DFT results

At the r2SCAN meta-GGA level, MnCoPt3Ni3 (P-4m2) shows a net magnetization of 1.2 μB/atom.

At the DFT (PBEsol) level, TaW$_3$Mo$_2$ (Cm) (-3% uniaxial strain along [010], other dimensions held) shows a density of states N(E) averaged over approximately E$_F$ ± 0.2 eV of 0.410 states/eV per atom, a total energy per atom referenced to zero strain of 22.43 meV atom⁻¹ and a uniaxial normal stress (compression negative) of -15.32 GPa.

According to DFT (PBEsol), CdS (P6$_3$mc) (on the lattice of CdSe) has a lowest zone-center optical phonon frequency (negative if imaginary) of 47.22 cm⁻¹.

According to LAK, B2 CoHf (remark: not the ground state; doubtful) has a net magnetization of 0.5 μB/atom.

According to HSE06@PBE, Al2TaNbO8 (Cm) (+2.4% biaxial strain in the (010) plane) has a computed direct gap E$_g$,dir of 5.879 eV.

At the DFT-LDA level, Cs$_3$RbF$_4$ (Cmmm) shows an electron band mass of 0.42 m0.

According to SevenNet-0 (machine-learned potential), MnPd$_3$ (Pm$\bar{3}$m) (on the lattice of MnNi3) has a polycrystalline shear modulus in the Voigt-Reuss-Hill approximation of 95.41 GPa, a Hill Young's modulus E$_H$ of 270.9 GPa, a C$_{11}$ of 615.1 GPa, a C$_{12}$ of 537.4 GPa and a C$_{44}$ of 171.3 GPa.

According to WC, infinite-layer CaFeO$_2$ (P4/mmm) (on the lattice of CaCuO2) has a net magnetization of 0.8 μB/atom.

At the rev-vdW-DF2+U level, ilmenite-type MnGeO3 (R-3) shows a computed bandgap energy of 2.3 eV.

At the HSE06@PBE level, Ag$_2$ClI (R$\bar{3}$m) shows a computed bandgap energy of 1.7 eV.

At the DFT (PBE) level, HfSiC2 (P3m1) shows an electron band mass of 0.34 m0.

At the DFT (PBE) level, BaSnP2O8 (C2/m) (-4.5% uniaxial strain along [010]) (remark: without LO-TO splitting) shows a highest optical phonon frequency at Γ of 1140 cm⁻¹.